Relaxed structures from a DFT study of these cases:
- MoCl5 adsorbed on a full inhibitor layer of acetylacetone (enol) (bound by Hacac + OH* → C5H7O2* + H2O; 2.5 per nm²) on a disordered RuO2 layer on Ru(0001), with 3.8 OH per nm² (a model of ruthenium's native oxide)
- the reaction MoCl5 → MoCl4* + Cl* at a full inhibitor layer of acetylacetone (enol) (bound by Hacac + OH* → C5H7O2* + H2O; 2.5 per nm²) on a disordered RuO2 layer on Ru(0001), with 3.8 OH per nm² (a model of ruthenium's native oxide)
- the reaction [C5H7O2]* + MoCl5 → Cl* + [C5H7O2]MoCl4* at a full inhibitor layer of acetylacetone (enol) (bound by Hacac + OH* → C5H7O2* + H2O; 2.5 per nm²) on a disordered RuO2 layer on Ru(0001), with 3.8 OH per nm² (a model of ruthenium's native oxide)
- MoCl5 adsorbed on a full inhibitor layer of acetylacetone (enol) (bound by Hacac + OH* → C5H7O2* + H2O; 2.5 per nm²), less one molecule per cell, on a disordered RuO2 layer on Ru(0001), with 3.8 OH per nm² (a model of ruthenium's native oxide)
- the reaction MoCl5 → MoCl4* + Cl* at a full inhibitor layer of acetylacetone (enol) (bound by Hacac + OH* → C5H7O2* + H2O; 2.5 per nm²), less one molecule per cell, on a disordered RuO2 layer on Ru(0001), with 3.8 OH per nm² (a model of ruthenium's native oxide)

They can include metastable forms and reference structures, such as a clean host or a free molecule. Learned potentials proposed many of the starting structures, and made any amorphous part.

A slab (C20Cl5H30MoO39Ru91, net moment 0.3 μB), relaxed in r2SCAN+rVV10 with the first 25 atoms held:
186
Lattice="13.485 0 0 -6.7425 11.6784 0 0 0 27.5" pbc="T T F"
Ru 1.348 0.779 6
Ru 4.045 0.779 6
Ru 6.742 0.779 6
Ru 9.439 0.779 6
Ru 12.136 0.779 6
Ru 0 3.114 6
Ru 2.697 3.114 6
Ru 5.394 3.114 6
Ru 8.091 3.114 6
Ru 10.788 3.114 6
Ru -1.349 5.45 6
Ru 1.348 5.45 6
Ru 4.045 5.45 6
Ru 6.742 5.45 6
Ru 9.439 5.45 6
Ru -2.697 7.786 6
Ru 0 7.786 6
Ru 2.697 7.786 6
Ru 5.394 7.786 6
Ru 8.091 7.786 6
Ru -4.046 10.121 6
Ru -1.349 10.121 6
Ru 1.348 10.121 6
Ru 4.045 10.121 6
Ru 6.742 10.121 6
Ru 5.392 1.558 8.029
Ru 1.345 3.887 8.028
Ru 6.738 3.891 8.021
Ru 9.434 3.888 8.013
Ru -2.671 6.23 8.038
Ru -0.024 6.241 8.031
Ru 2.734 6.231 8.038
Ru -4.037 8.545 8.015
Ru 1.354 8.571 8.029
Ru 6.745 8.561 8.02
Ru -5.371 10.914 8.035
Ru 0.001 1.545 8.06
Ru 8.098 1.546 8.065
Ru 10.784 1.544 8.073
Ru 2.691 1.565 8.075
Ru -1.354 3.902 8.07
Ru 4.044 3.899 8.051
Ru 5.413 6.208 8.068
Ru 8.08 6.238 8.055
Ru -1.343 8.577 8.064
Ru 4.08 8.59 8.061
Ru -2.703 10.896 8.057
Ru -0.016 10.889 8.065
Ru 2.707 10.882 8.09
Ru 5.381 10.928 8.066
Ru 9.448 5.437 10.042
Ru 1.354 5.505 10.005
Ru 6.707 0.75 10.121
Ru 4.077 0.857 10.133
Ru 8.125 3.046 10.11
Ru 5.398 3.085 10.111
Ru 10.732 3.098 10.072
Ru -0.022 3.173 10.08
Ru 2.642 3.163 10.145
Ru 6.795 5.363 10.142
Ru 5.43 7.68 10.134
Ru -2.668 7.778 10.121
Ru 0.01 7.798 10.112
Ru 2.789 7.776 10.083
Ru 8.201 7.788 10.115
Ru -4.061 10.114 10.085
Ru 6.79 10.281 10.059
Ru 1.322 0.82 10.163
Ru 12.176 0.821 10.217
Ru 9.43 0.866 10.205
Ru -1.289 5.44 10.241
Ru 4.115 5.439 10.153
Ru 1.234 10.027 10.157
Ru -1.374 10.108 10.205
Ru 4.24 10.036 10.255
O 2.64 10.76 11.337
O 8.939 2.312 11.737
O -0.61 4.148 11.799
O 9.554 5.131 11.95
O 1.273 5.909 11.967
O 5.728 7.291 12.026
O 3.07 7.826 12.044
O 6.798 0.65 12.063
O 1.171 0.972 12.138
O 4.11 1.211 12.057
O 2.346 3.336 12.127
O 8.527 7.743 12.081
O -2.312 10.189 12.075
Ru 6.808 8.881 12.201
O 4.999 9.868 12.198
O 11.873 1.144 12.316
O 6.98 4.868 12.313
Ru -3.976 11.514 12.266
Ru 4.232 3.161 12.388
O 4.257 5.189 12.392
Ru 6.391 11.318 12.356
Ru 7.06 2.585 12.469
Ru -0.127 7.357 12.59
Ru 1.859 9.241 12.628
Ru -2.113 5.405 12.728
Ru -2.793 8.199 12.708
Ru -0.425 10.46 12.72
O -5.505 10.304 12.765
Ru 0.918 4.411 13.155
Ru 8.333 5.993 13.199
Ru 2.76 6.304 13.207
O 10.902 3.632 13.545
Ru 5.842 6.043 13.521
O -1.105 8.685 13.543
O 5.566 2.943 13.58
O -0.462 5.743 13.735
O -3.266 6.614 13.745
O 1.418 7.698 13.776
O 1.113 10.478 13.782
H 5.722 0.679 13.977
Ru 12.034 2.071 13.978
O 0.148 2.909 14.013
O 2.87 0.4 14.249
O 7.164 7.234 14.203
O -3.656 9.319 14.181
O 4.274 6.995 14.332
H 5.336 9.293 14.423
O 7.917 2.101 14.493
O 2.425 4.721 14.484
O 8.507 4.667 14.513
O 12.873 0.218 14.586
H 7.032 9.504 14.925
C 5.986 0.682 15.03
O 10.646 1.856 15.147
Ru 9.659 3.47 15.187
C 5.993 9.633 15.231
H 4.012 6.653 15.263
C 7.258 1.414 15.358
H 2.23 5.067 15.375
O 5.838 5.212 15.419
C -3.475 9.39 15.444
H -0.697 11.348 15.436
C 2.703 0.129 15.481
H 5.168 1.19 15.543
C 5.754 11.075 15.525
H -1.859 8.085 15.85
H 2.901 2.196 15.979
H 8.096 6.513 16.016
H -3.413 7.328 16.017
H 1.285 1.548 16.132
H 5.812 8.996 16.094
C -3.843 10.569 16.105
Cl -2.299 4.799 16.176
C -2.878 8.257 16.207
C 2.34 1.321 16.312
O 3.199 6.234 16.469
C 6.167 5.763 16.551
C 7.548 1.339 16.73
C 5.16 11.359 16.745
C 7.607 6.053 16.868
O 8.993 3.194 17.045
H 8.146 5.135 17.101
H 4.748 10.466 17.202
H -3.866 10.556 17.186
H 6.936 0.64 17.283
Cl 0.869 4.176 17.338
H -2.857 8.464 17.275
H 2.483 1.151 17.378
O -1.024 1.877 17.463
C 8.234 2.267 17.493
C 3.859 6.175 17.534
C 11.825 0.79 17.611
C 5.271 6.051 17.576
H 7.681 6.722 17.723
H 10.021 0.135 18.541
H 5.726 6.276 18.533
H 2.14 6.727 18.679
C 10.989 0.543 18.838
C 3.131 6.31 18.837
C 8.002 2.321 18.971
Mo -0.182 3.113 19.012
H 7.216 3.058 19.162
H 3.006 5.324 19.291
H 7.668 1.362 19.366
H 10.844 1.447 19.418
H 8.899 2.66 19.483
H 3.696 6.918 19.544
H 4.735 11.476 19.469
Cl -2.186 3.934 19.644
Cl 0.663 1.158 19.805
Cl 0.897 4.311 20.68

A slab (C15Cl5H24MoO38Ru91, net moment 1.7 μB), relaxed in r2SCAN+rVV10 with the first 25 atoms held:
174
Lattice="13.485 0 0 -6.7425 11.6784 0 0 0 27.5" pbc="T T F"
Ru 1.348 0.779 6
Ru 4.045 0.779 6
Ru 6.742 0.779 6
Ru 9.439 0.779 6
Ru 12.136 0.779 6
Ru 0 3.114 6
Ru 2.697 3.114 6
Ru 5.394 3.114 6
Ru 8.091 3.114 6
Ru 10.788 3.114 6
Ru -1.349 5.45 6
Ru 1.348 5.45 6
Ru 4.045 5.45 6
Ru 6.742 5.45 6
Ru 9.439 5.45 6
Ru -2.697 7.786 6
Ru 0 7.786 6
Ru 2.697 7.786 6
Ru 5.394 7.786 6
Ru 8.091 7.786 6
Ru -4.046 10.121 6
Ru -1.349 10.121 6
Ru 1.348 10.121 6
Ru 4.045 10.121 6
Ru 6.742 10.121 6
Ru 0 1.535 8.047
Ru 5.389 1.567 8.038
Ru 1.338 3.893 8.017
Ru 4.033 3.896 8.04
Ru 6.741 3.881 8.044
Ru 9.434 3.891 8.026
Ru -2.664 6.228 8.05
Ru -0.023 6.244 8.042
Ru -1.353 8.554 8.043
Ru 1.361 8.568 8.038
Ru 6.737 8.556 8.024
Ru -5.354 10.905 8.046
Ru -2.705 10.893 8.046
Ru 0.001 10.911 8.034
Ru 2.674 1.562 8.054
Ru 8.089 1.56 8.068
Ru 10.785 1.555 8.062
Ru -1.358 3.918 8.053
Ru 2.723 6.245 8.055
Ru 5.402 6.208 8.062
Ru 8.079 6.24 8.063
Ru -4.042 8.555 8.066
Ru 4.058 8.573 8.083
Ru 2.738 10.913 8.06
Ru 5.402 10.905 8.064
Ru -0.04 3.151 10.049
Ru 1.344 5.477 10.029
Ru 6.669 0.746 10.13
Ru 4.034 0.823 10.084
Ru 2.619 3.133 10.118
Ru 5.362 3.071 10.115
Ru 8.12 3.056 10.126
Ru 10.758 3.104 10.061
Ru 4.062 5.412 10.138
Ru 6.753 5.353 10.124
Ru 9.426 5.417 10.06
Ru -2.699 7.724 10.14
Ru 5.375 7.652 10.145
Ru -0.007 7.821 10.142
Ru 8.148 7.783 10.145
Ru -1.278 10.131 10.08
Ru 1.302 10.092 10.076
Ru 6.824 10.226 10.077
Ru 1.286 0.824 10.154
Ru 12.154 0.845 10.187
Ru 9.434 0.889 10.173
Ru 2.777 7.745 10.179
Ru 4.223 10.021 10.242
Ru -3.896 10.052 10.194
Ru -1.292 5.457 10.306
O 2.686 10.911 11.214
O -0.745 4.018 11.768
O 3.905 1.069 12.032
O 8.681 2.256 12.022
O 9.365 4.976 11.967
O 1.203 5.714 12.029
O 5.53 7.268 12.031
O 6.493 0.488 12.063
O 0.978 0.944 12.144
O 2.179 3.213 12.083
O 8.306 7.612 12.143
O -2.962 9.98 12.055
O 11.803 1.121 12.152
O 6.755 4.728 12.195
O 2.809 7.687 12.225
Ru 6.643 8.822 12.214
O 4.855 9.804 12.183
Ru 1.302 8.853 12.267
Ru 6.203 11.26 12.318
Ru 6.754 2.434 12.35
Ru 4.044 3.029 12.407
O 4.034 5.097 12.354
Ru -4.234 11.484 12.407
Ru -0.254 7.058 12.556
Ru -0.908 10.344 12.64
Ru -2.315 5.209 12.782
Ru -3.184 8.002 12.767
O -5.734 10.24 12.904
Ru 0.795 4.179 13.148
Ru 8.095 5.784 13.193
O -1.384 8.494 13.161
Ru 5.633 5.848 13.445
Ru 2.59 6.11 13.414
O 0.783 10.125 13.445
O 5.359 2.623 13.582
O 10.793 3.484 13.697
O -0.607 5.539 13.745
O -3.484 6.392 13.816
O 0.041 2.758 13.96
Ru 11.901 1.876 14.083
Ru 9.007 2.588 14.134
O 10.188 1.167 14.243
O 8.163 4.244 14.243
O 2.775 0.376 14.344
O 6.978 6.943 14.267
O -3.804 9.251 14.314
O 4.174 6.795 14.421
O 12.632 0.026 14.479
O 2.313 4.388 14.518
O 7.528 1.315 14.608
H 4.779 9.278 14.696
O 1.57 7.037 14.856
H 5.183 0.351 14.996
H 6.417 4.193 15.016
O 5.586 4.693 14.952
H 6.498 9.214 15.103
H 1.917 4.585 15.395
H 4.11 6.582 15.391
C 5.524 9.573 15.443
C 2.372 0.102 15.534
C -4.21 9.275 15.515
C 5.53 11.051 15.553
H -0.395 10.856 15.654
C 5.894 0.163 15.807
C 6.974 1.188 15.762
H 1.294 1.899 15.903
O 12.006 2.309 16.041
H 8.19 7.521 15.977
O 9.292 2.993 16.092
H -3.551 7.337 16.102
Cl -0.943 8.223 16.13
C -4.515 10.52 16.109
H 2.99 1.98 16.32
C -4.376 8.02 16.303
C 2.111 1.33 16.358
H 5.268 9.092 16.385
Cl 2.105 9.589 16.403
Mo 1.198 7.437 16.542
C 11.95 0.019 16.73
H 5.371 0.153 16.761
Cl 0.351 5.199 16.842
C 11.967 1.414 16.94
C 7.322 1.914 16.896
C 8.43 2.761 17.002
H -4.831 10.499 17.144
Cl 3.366 6.567 17.235
H 1.869 1.095 17.393
H -4.442 8.228 17.369
H 5.006 11.074 17.59
H 6.724 1.768 17.784
C 11.936 1.931 18.344
C 8.658 3.512 18.279
H 9.678 3.886 18.324
H 7.979 4.37 18.286
H -1.362 3.002 18.354
H 10.953 1.724 18.774
Cl 0.837 7.742 18.844
H -0.814 1.412 18.962
H 8.427 2.903 19.152

A slab (C15Cl5H24MoO38Ru91, net moment 0.9 μB), relaxed in r2SCAN+rVV10 with the first 25 atoms held:
174
Lattice="13.485 0 0 -6.7425 11.6784 0 0 0 27.5" pbc="T T F"
Ru 1.348 0.779 6
Ru 4.045 0.779 6
Ru 6.742 0.779 6
Ru 9.439 0.779 6
Ru 12.136 0.779 6
Ru 0 3.114 6
Ru 2.697 3.114 6
Ru 5.394 3.114 6
Ru 8.091 3.114 6
Ru 10.788 3.114 6
Ru -1.349 5.45 6
Ru 1.348 5.45 6
Ru 4.045 5.45 6
Ru 6.742 5.45 6
Ru 9.439 5.45 6
Ru -2.697 7.786 6
Ru 0 7.786 6
Ru 2.697 7.786 6
Ru 5.394 7.786 6
Ru 8.091 7.786 6
Ru -4.046 10.121 6
Ru -1.349 10.121 6
Ru 1.348 10.121 6
Ru 4.045 10.121 6
Ru 6.742 10.121 6
Ru 0 1.535 8.048
Ru 5.388 1.568 8.039
Ru 1.338 3.892 8.017
Ru 4.033 3.896 8.04
Ru 6.741 3.881 8.043
Ru 9.434 3.89 8.027
Ru -2.666 6.229 8.049
Ru -0.024 6.245 8.041
Ru -1.352 8.554 8.045
Ru 1.36 8.569 8.038
Ru 6.737 8.555 8.024
Ru -5.354 10.905 8.045
Ru -2.704 10.893 8.046
Ru 0.001 10.911 8.034
Ru 2.674 1.562 8.055
Ru 8.089 1.56 8.068
Ru 10.785 1.555 8.062
Ru -1.357 3.918 8.055
Ru 2.723 6.245 8.053
Ru 5.401 6.208 8.062
Ru 8.078 6.24 8.063
Ru -4.041 8.554 8.066
Ru 4.059 8.572 8.082
Ru 2.737 10.914 8.06
Ru 5.402 10.905 8.064
Ru 1.342 5.477 10.026
Ru 6.668 0.746 10.131
Ru 4.033 0.823 10.085
Ru 2.62 3.132 10.119
Ru 5.363 3.072 10.115
Ru 8.119 3.056 10.129
Ru 10.759 3.103 10.061
Ru -0.039 3.151 10.05
Ru 4.061 5.412 10.138
Ru 6.751 5.353 10.124
Ru 9.426 5.417 10.06
Ru -2.699 7.722 10.144
Ru 5.375 7.653 10.145
Ru 0 7.821 10.145
Ru 8.148 7.782 10.145
Ru -1.277 10.132 10.081
Ru 1.303 10.092 10.075
Ru 6.824 10.226 10.078
Ru 1.287 0.822 10.153
Ru 12.154 0.844 10.187
Ru 9.433 0.889 10.175
Ru 2.775 7.747 10.175
Ru 4.223 10.021 10.242
Ru -3.897 10.051 10.191
Ru -1.296 5.453 10.294
O 2.686 10.91 11.216
O -0.753 4.023 11.767
O 3.904 1.071 12.033
O 8.675 2.257 12.022
O 9.363 4.981 11.968
O 1.2 5.712 12.022
O 5.527 7.271 12.03
O 6.489 0.486 12.062
O 0.981 0.941 12.144
O 2.171 3.216 12.082
O 8.303 7.613 12.143
O -2.968 9.976 12.053
O 11.804 1.12 12.151
O 6.748 4.731 12.195
O 2.809 7.699 12.221
Ru 6.642 8.823 12.216
O 4.855 9.807 12.183
Ru 6.748 2.436 12.346
Ru 1.308 8.871 12.271
Ru 6.206 11.261 12.319
Ru 4.035 3.033 12.41
O 4.022 5.105 12.36
Ru -4.231 11.484 12.414
Ru -0.238 7.062 12.576
Ru -0.914 10.343 12.646
Ru -2.313 5.219 12.781
Ru -3.185 8 12.764
O -5.733 10.238 12.909
Ru 0.787 4.18 13.146
Ru 8.091 5.787 13.193
O -1.378 8.485 13.164
Ru 5.626 5.851 13.444
Ru 2.576 6.126 13.414
O 0.771 10.13 13.456
O 5.357 2.629 13.579
O 10.787 3.49 13.694
O -0.61 5.535 13.755
O -3.488 6.396 13.817
O 0.035 2.76 13.956
Ru 11.897 1.878 14.08
Ru 9.003 2.593 14.133
O 10.184 1.172 14.24
O 8.157 4.247 14.243
O 2.773 0.382 14.348
O 6.974 6.946 14.265
O -3.786 9.259 14.321
O 4.165 6.799 14.421
O 12.627 0.029 14.477
O 2.298 4.403 14.518
O 7.525 1.32 14.608
H 4.783 9.281 14.685
O 1.568 7.053 14.865
H 5.168 0.369 15.014
H 6.411 4.198 15.017
O 5.579 4.698 14.952
H 6.498 9.219 15.111
H 1.898 4.599 15.394
H 4.102 6.585 15.39
C 5.52 9.577 15.441
C 2.359 0.107 15.536
C -4.209 9.281 15.515
H -0.4 10.862 15.632
C 5.523 11.054 15.551
C 5.893 0.166 15.809
C 6.974 1.191 15.763
H 1.271 1.898 15.893
O 12.003 2.313 16.037
H 8.178 7.535 15.976
O 9.292 2.997 16.091
H -3.564 7.336 16.096
Cl -0.944 8.236 16.139
C -4.526 10.524 16.108
H 2.961 1.986 16.332
C -4.383 8.025 16.3
C 2.084 1.332 16.357
H 5.255 9.095 16.379
Cl 2.1 9.607 16.411
Mo 1.199 7.452 16.553
C 11.941 0.024 16.727
H 5.387 0.14 16.772
C 11.962 1.419 16.937
C 7.325 1.915 16.897
Cl 0.354 5.213 16.856
C 8.433 2.762 17.002
H -4.853 10.5 17.139
Cl 3.368 6.585 17.242
H 1.831 1.095 17.389
H -4.446 8.232 17.367
H 4.996 11.078 17.587
H 6.73 1.767 17.787
C 11.94 1.934 18.341
H -1.41 3.013 18.347
C 8.666 3.506 18.283
H 9.683 3.888 18.321
H 7.98 4.358 18.305
H 10.983 1.674 18.802
H -0.765 1.456 18.936
Cl 0.838 7.756 18.854
H 8.449 2.887 19.153

A slab (C15Cl5H24MoO38Ru91, net moment 0.7 μB), relaxed in r2SCAN+rVV10 with the first 25 atoms held:
174
Lattice="13.485 0 0 -6.7425 11.6784 0 0 0 27.5" pbc="T T F"
Ru 1.348 0.779 6
Ru 4.045 0.779 6
Ru 6.742 0.779 6
Ru 9.439 0.779 6
Ru 12.136 0.779 6
Ru 0 3.114 6
Ru 2.697 3.114 6
Ru 5.394 3.114 6
Ru 8.091 3.114 6
Ru 10.788 3.114 6
Ru -1.349 5.45 6
Ru 1.348 5.45 6
Ru 4.045 5.45 6
Ru 6.742 5.45 6
Ru 9.439 5.45 6
Ru -2.697 7.786 6
Ru 0 7.786 6
Ru 2.697 7.786 6
Ru 5.394 7.786 6
Ru 8.091 7.786 6
Ru -4.046 10.121 6
Ru -1.349 10.121 6
Ru 1.348 10.121 6
Ru 4.045 10.121 6
Ru 6.742 10.121 6
Ru 5.394 1.555 8.029
Ru 1.345 3.89 8.03
Ru 4.034 3.896 8.049
Ru 6.735 3.891 8.009
Ru 9.438 3.895 8.011
Ru -0.017 6.242 8.045
Ru -4.038 8.543 8.02
Ru 6.741 8.554 8.018
Ru -5.374 10.907 8.037
Ru -0.002 1.544 8.053
Ru 8.087 1.548 8.051
Ru 2.689 1.564 8.062
Ru 10.793 1.555 8.062
Ru -1.351 3.917 8.064
Ru -2.665 6.232 8.051
Ru 2.726 6.241 8.057
Ru 5.404 6.213 8.057
Ru 8.083 6.238 8.056
Ru -1.338 8.58 8.079
Ru 1.37 8.587 8.053
Ru 4.065 8.578 8.077
Ru -2.701 10.883 8.052
Ru -0.026 10.889 8.066
Ru 2.717 10.902 8.062
Ru 5.384 10.917 8.053
Ru 9.445 5.423 10.048
Ru 1.351 5.484 10.041
Ru 6.69 0.734 10.146
Ru 1.312 0.805 10.13
Ru 4.063 0.825 10.113
Ru 8.113 3.043 10.074
Ru 2.641 3.136 10.143
Ru 5.389 3.075 10.082
Ru 10.753 3.113 10.062
Ru -0.032 3.165 10.068
Ru 4.094 5.413 10.14
Ru 6.775 5.353 10.113
Ru 5.409 7.662 10.137
Ru -2.681 7.766 10.124
Ru 0.02 7.811 10.142
Ru 8.19 7.776 10.133
Ru -4.068 10.102 10.09
Ru 1.267 10.088 10.141
Ru 6.789 10.259 10.054
Ru 12.171 0.834 10.221
Ru 9.436 0.904 10.159
Ru 2.81 7.738 10.168
Ru 4.221 10.026 10.248
Ru -1.293 5.45 10.281
Ru -1.382 10.085 10.263
O 2.699 10.929 11.214
O 8.831 2.313 11.78
O -0.668 4.046 11.8
O 4.054 1.099 12.046
O 9.516 5.029 11.962
O 5.621 7.284 12.019
O 6.738 0.555 12.113
O 1.117 0.899 12.101
O 2.3 3.226 12.109
O 1.252 5.755 12.052
O 8.457 7.674 12.106
O -2.429 10.092 12.101
O 11.842 1.119 12.222
O 6.883 4.788 12.188
O 2.96 7.611 12.196
Ru 6.74 8.836 12.186
O 4.938 9.817 12.183
Ru 1.487 8.8 12.299
Ru 6.306 11.274 12.32
Ru -4.048 11.444 12.299
Ru 6.941 2.498 12.363
Ru 4.189 3.036 12.411
O 4.153 5.095 12.362
Ru -0.235 7.125 12.566
Ru -2.193 5.262 12.794
Ru -2.824 8.065 12.751
O -5.61 10.251 12.813
Ru -0.534 10.45 12.825
Ru 0.883 4.202 13.165
Ru 8.239 5.877 13.155
Ru 5.764 5.894 13.45
Ru 2.703 6.075 13.393
O -1.118 8.547 13.505
O 1.191 10.102 13.514
O 5.54 2.674 13.579
O 10.983 3.581 13.778
O -0.488 5.588 13.78
O -3.356 6.468 13.793
O 0.186 2.711 13.912
Ru 11.989 1.925 14.079
O -3.761 9.222 14.14
O 7.076 7.038 14.236
O 2.687 0.353 14.257
O 8.277 4.374 14.275
O 12.664 0.041 14.464
O 2.393 4.382 14.548
O 4.27 6.763 14.478
O 10.211 1.429 14.598
H 4.845 9.302 14.688
Ru 9.319 3 14.826
O 1.598 7.107 14.832
Cl -1.127 11.296 14.881
H 6.447 4.126 14.97
O 5.711 4.755 14.981
H 6.556 9.223 15.116
H 2.015 4.563 15.43
H 4.284 6.405 15.387
C -4.049 9.223 15.381
C 5.581 9.595 15.444
C 2.396 0.032 15.45
C 5.601 11.072 15.549
O 7.79 2.173 15.807
H 1.349 1.828 15.91
H 8.573 7.364 15.913
H -3.15 7.375 15.968
C -4.407 10.427 16.004
O -1.26 2.334 16.053
C -4.038 7.966 16.187
C 2.156 1.225 16.334
H 3.049 1.854 16.317
O 9.987 3.963 16.376
H 5.313 9.122 16.386
Mo 1.405 7.337 16.518
C 12.069 0.048 16.738
H 5.453 1.911 16.772
C 12.133 1.437 16.95
Cl 2.225 9.482 16.872
C 7.475 2.46 17.008
Cl -0.68 8.17 17.018
Cl 0.52 5.207 17.097
H -4.655 10.371 17.055
H -4.078 8.198 17.25
H 1.921 0.945 17.36
C 6.247 1.778 17.51
C 9.35 4.029 17.5
Cl 3.363 6.563 17.549
H 6.437 0.703 17.567
H 5.129 11.104 17.6
C 8.189 3.347 17.835
H -2.438 5.099 18.23
H 9.516 5.959 18.349
C 12.083 1.959 18.353
H -0.928 2.938 18.399
H 5.934 2.158 18.479
C 9.99 4.98 18.463
H 11.033 2.068 18.642
H 7.792 3.523 18.825
H 12.55 1.27 19.055
H 9.852 4.656 19.493

A slab (C15H24O38Ru91, net moment 0.4 μB), relaxed in r2SCAN+rVV10 with the first 25 atoms held:
168
Lattice="13.485 0 0 -6.7425 11.6784 0 0 0 27.5" pbc="T T F"
Ru 1.348 0.779 6
Ru 4.045 0.779 6
Ru 6.742 0.779 6
Ru 9.439 0.779 6
Ru 12.136 0.779 6
Ru 0 3.114 6
Ru 2.697 3.114 6
Ru 5.394 3.114 6
Ru 8.091 3.114 6
Ru 10.788 3.114 6
Ru -1.349 5.45 6
Ru 1.348 5.45 6
Ru 4.045 5.45 6
Ru 6.742 5.45 6
Ru 9.439 5.45 6
Ru -2.697 7.786 6
Ru 0 7.786 6
Ru 2.697 7.786 6
Ru 5.394 7.786 6
Ru 8.091 7.786 6
Ru -4.046 10.121 6
Ru -1.349 10.121 6
Ru 1.348 10.121 6
Ru 4.045 10.121 6
Ru 6.742 10.121 6
Ru 5.396 1.554 8.018
Ru 1.35 3.887 8.032
Ru 6.745 3.882 8.018
Ru 9.427 3.882 8.021
Ru -2.668 6.233 8.039
Ru -0.029 6.236 8.04
Ru 2.728 6.234 8.047
Ru 8.086 6.249 8.037
Ru -4.039 8.547 8.027
Ru 1.352 8.567 8.034
Ru 6.748 8.559 8.023
Ru -5.374 10.916 8.033
Ru 0.006 1.549 8.063
Ru 8.092 1.549 8.068
Ru 10.792 1.542 8.064
Ru 2.693 1.575 8.082
Ru -1.357 3.909 8.067
Ru 4.043 3.899 8.062
Ru 5.399 6.223 8.052
Ru -1.349 8.576 8.068
Ru 4.075 8.592 8.065
Ru -2.708 10.894 8.055
Ru -0.019 10.886 8.065
Ru 2.699 10.872 8.08
Ru 5.384 10.926 8.052
Ru 9.441 5.445 10.027
Ru 1.349 5.508 10.022
Ru 6.787 10.286 10.046
Ru 6.717 0.743 10.121
Ru 4.089 0.845 10.12
Ru 8.105 3.034 10.144
Ru 5.388 3.089 10.074
Ru 10.723 3.08 10.07
Ru -0.029 3.185 10.073
Ru 4.105 5.447 10.149
Ru 6.779 5.402 10.076
Ru 5.413 7.693 10.141
Ru -2.677 7.762 10.136
Ru 0.004 7.795 10.115
Ru 2.781 7.787 10.101
Ru 8.189 7.785 10.143
Ru -4.071 10.118 10.088
Ru 1.332 0.827 10.171
Ru 9.45 0.848 10.163
Ru 12.189 0.858 10.22
Ru 2.66 3.159 10.206
Ru 1.226 10.021 10.153
Ru -1.388 10.11 10.198
Ru -1.297 5.459 10.293
Ru 4.221 10.058 10.253
O 2.611 10.746 11.35
O 9.212 2.271 11.659
O -0.636 4.142 11.794
O 9.511 5.122 11.926
O 4.135 1.169 12.042
O 6.816 5.153 12.039
O 1.25 5.922 11.993
O 6.859 0.575 12.072
O 2.307 3.351 12.144
O 5.587 7.447 12.067
O 3.022 7.84 12.082
O -2.362 10.117 12.067
O 1.223 1.004 12.155
O 11.956 1.21 12.209
O 8.464 7.726 12.15
Ru 6.77 8.943 12.2
O 5 9.958 12.195
Ru 6.414 11.376 12.318
Ru -3.965 11.506 12.289
Ru 4.219 3.125 12.382
O 4.187 5.193 12.379
Ru -0.183 7.35 12.609
Ru 1.793 9.252 12.647
Ru 7.469 2.357 12.704
Ru -0.498 10.429 12.727
Ru -2.189 5.335 12.794
Ru -2.873 8.122 12.766
O -5.519 10.325 12.809
Ru 8.214 5.912 13.144
Ru 0.882 4.389 13.154
Ru 2.707 6.329 13.258
O 5.746 2.746 13.36
Ru 5.757 6.055 13.439
O -1.182 8.635 13.586
O 10.871 3.621 13.725
O 8.071 4.021 13.763
O -0.514 5.727 13.762
O -3.357 6.505 13.807
O 1.356 7.709 13.812
O 1.009 10.459 13.816
O 0.14 2.949 13.962
Ru 12.002 2.047 14.051
O -3.675 9.355 14.197
O 2.992 0.428 14.288
O 10.263 1.297 14.385
O 7.185 6.957 14.387
O 12.822 0.204 14.492
O 4.245 6.94 14.498
Ru 9.201 2.762 14.597
H 5.781 3.929 14.617
O 2.284 4.788 14.612
O 5.617 4.837 14.927
H 5.122 9.374 14.86
H 6.866 9.475 15.106
H 4.215 6.367 15.282
O 7.757 1.613 15.377
H 1.806 5.139 15.375
C 2.609 0.17 15.475
C -3.857 9.374 15.451
C 5.902 9.768 15.524
C 5.78 11.25 15.577
H 5.245 0.976 15.723
H 1.337 1.825 15.829
H 8.942 7.427 15.913
O 11.954 2.508 16.039
H -2.81 7.62 16.043
C -4.182 10.589 16.081
H 3.021 2.147 16.166
O 9.134 4.042 16.159
C -3.762 8.114 16.247
C 2.239 1.392 16.271
C 7.009 1.936 16.361
H 5.783 9.309 16.503
C 5.896 0.968 16.603
C 12.101 0.217 16.737
H -0.44 11.636 16.68
C 11.902 1.595 16.926
C 8.156 4.057 16.99
C 7.16 3.088 17.136
H -4.434 10.554 17.133
H 2.063 1.17 17.324
H 7.567 6.048 17.283
H -3.867 8.309 17.313
H 5.314 1.211 17.49
H 5.195 11.265 17.6
C 8.108 5.282 17.848
H 6.416 3.268 17.899
H 9.115 5.652 18.034
C 11.548 2.098 18.294
H 10.473 2.301 18.314
H -1.428 3.044 18.478
H 7.582 5.105 18.785
H 11.786 1.38 19.076
